DFT results

Task: estimate the harmonic transition-state theory on r²SCAN+rVV10//rev-vdW-DF2 result for the reaction Ru(CH3)Cp(CO)2* + O* → Ru(CH2)Cp(CO)2* + OH* on Ru(0001) (remark: the same calculation in rev-vdW-DF2 missed its lab check on barriers).
Answer: lg(kf/s⁻¹) at 200 °C, site-normalised, unit coverages -0.6, lg(kf/s⁻¹) at 300 °C, site-normalised, unit coverages 1.8, lg(kf/s⁻¹) at 400 °C, site-normalised, unit coverages 3.4 and log₁₀(k_−1/s⁻¹), reverse step, per site with θ = 1 for each reacting adsorbate, T = 300 °C 1.6

Task: estimate the harmonic transition-state theory on optB88-vdW//rev-vdW-DF2 result for the bond scission of adsorbed HCO that gives CH* and O* on molybdenum (110) (remark: the same calculation in rev-vdW-DF2 missed its lab check on barriers).
Answer: lg(k_fwd/s⁻¹) at 200 °C 10.6, lg(k_fwd/s⁻¹) at 300 °C 11.1, lg(k_fwd/s⁻¹) at 400 °C 11.4 and log₁₀(k_−1/s⁻¹), reverse step, per site with θ = 1 for each reacting adsorbate, T = 300 °C -5.7